Task: estimate the r2SCAN+SOC result for the AgLaYZn (110) surface (P4mm, tetragonal) (slab thickness = 7.7 Å).
Answer: electron work function 3.2 eV

Q: What does optPBE-vdW give for the (11-20) surface of ZrAuGa (P63mc) (6.5 Å film)?
A: The electron work function is 4.7 eV.

Task: estimate the HSE06 result for the Al6CoCu3 (11-20) surface (P3m1, trigonal) (slab thickness = 8.1 Å).
Answer: electron work function 4.6 eV

Q: What does PBEsol+SOC give for the Co7V3 (100) surface (C2/m, monoclinic) (slab thickness = 6.2 Å) (remark: doubtful)?
A: The electron work function is 4.0 eV.